DFT results

According to r2SCAN+rVV10, RbNa2InBr4 (rubidium sodium indium bromide) [P2/m] has a field gradient Vzz (Rb) of -3.16 ×10²¹ V/m², a field gradient's asymmetry (Rb) of 0.23, a quadrupole coupling size (Rb) of 10.2 MHz, a highest NQR line (Rb) of 5.14 MHz, a field gradient Vzz (In) of -1.78 ×10²¹ V/m² and a field gradient's asymmetry (In) of 0.10.
At the r2SCAN+rVV10 level, Rb2MgP2Se6 [P2_1/c] shows a quadrupole coupling size (Mg) of 2.88 MHz, a highest NQR line (Mg) of 0.859 MHz, a field gradient Vzz (P) of -0.55 ×10²¹ V/m² and a field gradient's asymmetry (P) of 0.67.
According to r²SCAN, ZrAu4Al2 [Pnma] has a volume of 18 Å³/atom.
According to r²SCAN, the Ti-Nb-Bi compound Ti2NbBi [P4/mmm] has a bulk modulus of 126 GPa.
According to r2SCAN+rVV10, YCuMnTe3 [Cmcm] has a mean Bader basin volume (Y) of 16.0 Å³, a mean Bader basin volume (Cu) of 14.8 Å³, a mean Bader basin volume (Mn) of 15.9 Å³ and a mean Bader basin volume (Te) of 40.9 Å³.
At the r²SCAN level, LaY2RhAl3Si2 [Amm2] shows a bulk modulus of 95 GPa.
At the r²SCAN level, Sr3Pd4As4 (strontium palladium arsenide) [Pmmm] shows an energy of formation of -1.0 eV/atom.
According to r2SCAN+U, Rb3La2PuO6 (rubidium lanthanum plutonium oxide) [C2/m] has a calculated band gap of 1.5 eV.
At the r2SCAN+U level, AgZnNiF6 (silver zinc nickel fluoride) [C2/c] shows a mean Bader charge (Ag) of 1.30 e, a mean Bader charge (Zn) of 1.52 e, a mean Bader charge (Ni) of 1.51 e and a mean Bader charge (F) of -0.72 e.
At the r2SCAN+rVV10 level, CsTlGa2I8 (cesium thallium gallium iodide) [P-3] shows a field gradient Vzz (Cs) of 0.78 ×10²¹ V/m², a field gradient's asymmetry (Cs) of 0.00, a quadrupole coupling size (Cs) of 0.065 MHz, a highest NQR line (Cs) of 0.014 MHz, a field gradient Vzz (Tl) of -4.10 ×10²¹ V/m² and a field gradient's asymmetry (Tl) of 0.00.
According to r2SCAN+U+rVV10, FeNpI6 (iron neptunium iodide) [P-31m] has an electrons per atom (filled shells, Fe 3d) of 6.3, a band centre from the valence band top (filled shells, Fe 3d) of -4.31 eV, an electrons per atom (filled shells, Np 6d) of 2.4, an electrons per atom (filled shells, Np 5f) of 4.0, a band centre from the valence band top (filled shells, Np 5f) of -0.92 eV and an electrons per atom (filled shells, I 5p) of 5.2.
At the r²SCAN level, La2YMg5 [I4/mmm] shows a states at the Fermi level per eV per atom of its element (La 5d) of 1.36, a states at the Fermi level per eV per atom of its element (La 4f) of 0.14 and a states at the Fermi level per eV per atom of its element (Y 4d) of 1.57.
At the r²SCAN level, Zr4NS5 [C2/m] shows a permittivity at 633 nm (ε1) of 3.2 and a permittivity at 633 nm (ε2) of 19.
According to r²SCAN, Pd2Pt6Ga [P42/mnm] has an absorption of a small sphere in water (400 to 700 nm) of 15 μm²/μm³ and an absorption of a small sphere in water (700 to 1350 nm) of 2.7 μm²/μm³.
At the r2SCAN+rVV10 level, Ba3SnO (barium tin oxide) [Imma] shows a states at the Fermi level per eV per atom of its element (Ba 5d) of 0.029, a states at the Fermi level per eV per atom of its element (Sn 5s) of 0.00, a states at the Fermi level per eV per atom of its element (Sn 5p) of 0.016 and a states at the Fermi level per eV per atom of its element (O 2p) of 0.00.
At the r²SCAN level, the Sr-Y-Ir compound SrYIr4 [F-43m] shows a volume of 18 Å³/atom.
At the r2SCAN shifted to the HSE06 gap level, Na4V2O7 (sodium vanadium oxide) [C2/m] shows a refractive index at long wavelengths of 1.79, an electronic permittivity of 3.22, a refractive index at 589 nm of 1.84, a birefringence at long wavelengths of 0.110, a birefringence at 589 nm of 0.115 and a Abbe number of 26.
According to r²SCAN, La2Pd2Si (lanthanum palladium silicide) [Immm] has a mean interband ε2 from 800 to 2500 nm of 28.
At the r2SCAN+rVV10 level, La8SnBi3Te4 (lanthanum tin bismuth telluride) [R-3m] shows a states at the Fermi level per eV per atom of its element (Te 5s) of 0.003 and a states at the Fermi level per eV per atom of its element (Te 5p) of 0.061.
At the r²SCAN level, fluorite-type PtGa2 [Fm-3m] shows a plasma frequency of 8.51 eV, a rms Fermi velocity of 11.6 ×10⁵ m/s and a resistivity times mean free path of 8.10 ×10⁻¹⁶ Ω m².
According to r²SCAN, Ba2RhZn3Ge4 (barium rhodium zinc germanide) [P-4m2] has a wavelength (dip in reflectance) of 620 nm and a reflectance (dip in reflectance) of 52 %.
At the r²SCAN level, LaAu2Ga3 [P6/mmm] shows a states at the Fermi level of 0.30 per eV per atom.
At the r2SCAN+rVV10 level, C10H16N6S [P-1] shows an electron mass (at 20° from [1−10]) of 8.7 m_e and an electron mass (at 22° from the normal to the bc plane) of 10 m_e.
At the r2SCAN+SOC level, Sr6N3Br2F [P-3m1] shows a valence spin splitting of 0.00 meV, a valence spin splitting coefficient α of 0.00 eV Å, a conduction spin splitting of 0.00 meV and a conduction spin splitting coefficient α of 0.00 eV Å.
At the r²SCAN level, the Ba-Zn-Sn compound Ba3Zn2Sn3 [Cmcm] shows a plasma frequency of 1.82 eV, a rms Fermi velocity of 2.86 ×10⁵ m/s, a resistivity times mean free path of 49.3 ×10⁻¹⁶ Ω m², a lowest plasma frequency of 1.09 eV, a highest plasma frequency of 2.60 eV and a resistivity times mean free path along best axis of 26.8 ×10⁻¹⁶ Ω m².
At the r2SCAN+rVV10 level, K3AlP2 (potassium aluminum phosphide) [P-1] shows an electrons per atom (filled shells, K 3p) of 6.0, a band centre from the valence band top (filled shells, K 3p) of -14.76 eV, an electrons per atom (filled shells, Al 3p) of 1.9, an electrons per atom (filled shells, P 3p) of 4.4 and a band centre from the valence band top (filled shells, P 3p) of -1.59 eV.
According to r²SCAN, the Hf-Pd-Ga compound Hf3Pd12Ga [P4/mmm] has a permittivity at 633 nm (ε1) of 20 and a permittivity at 633 nm (ε2) of 30.
At the r²SCAN level, Y2MnC4 [P-1] shows a shear modulus of 62.4 GPa, a Young's modulus of 161 GPa, a Poisson ratio of 0.29, a density of 5.01 g/cm³, a hydrostatic bulk modulus of 125 GPa and a universal anisotropy index of 0.66.
At the r2SCAN+U level, K2Co3(SO4)3(OH)2·2H2O [Cmc21] shows a Curie temperature of 11 K, a mean field temperature of 41 K, a Curie Weiss temperature of -35 K and a magnon bandwidth of 8.8 meV.
At the HSE06 level, Pb2MnTeO6 [Fm-3m] shows a sizes of the largest moments within atomic spheres (Mn) of 4.18 μB.
According to r²SCAN, CsDyMo2O8 (cesium dysprosium molybdenum oxide) [P2/c] has a mean Bader basin volume (Cs) of 36.6 Å³, a mean Bader basin volume (Dy) of 12.9 Å³, a mean Bader basin volume (Mo) of 10.0 Å³ and a mean Bader basin volume (O) of 15.5 Å³.
At the r²SCAN level, the Y-Cu-Al compound Y2Cu7Al12 [P-3] shows a resistivity times mean free path along worst axis of 25.2 ×10⁻¹⁶ Ω m².